DFT results

* TiYAl2O6 (space group P4/mmm, No. 123), 20 GPa: r2SCAN D(E) averaged from about 0.2 eV below to about 0.2 eV above E_F 0.125 states/eV per atom, spin polarization P close to the Fermi level 100 %, maximum local spin moment 0.918 Bohr magnetons
* Ti2CS2 (space group I4/mmm): r²SCAN+rVV10 D(E) averaged from about 0.2 eV below to about 0.2 eV above E_F 0.244 states/eV per atom
* SmPtSi3 (space group I4mm, No. 107), -1.5% (001) biaxial strain: PBE D(E) averaged from about 0.2 eV below to about 0.2 eV above E_F 1.719 states/eV per atom, spin polarization P close to the Fermi level 84.31 %, maximum local spin moment 5.389 Bohr magnetons, elastic strain energy 4.203 meV/atom, half-trace of the in-plane stress tensor (compression negative) -2.528 GPa
* FeCoPtNi (space group Pmm2): vdW-DF-C09 D(E) averaged from about 0.2 eV below to about 0.2 eV above E_F 1.036 states/eV per atom, average Fermi velocity 2.765 10⁵ m/s, spin polarization P close to the Fermi level -59.71 %, maximum local spin moment 2.717 Bohr magnetons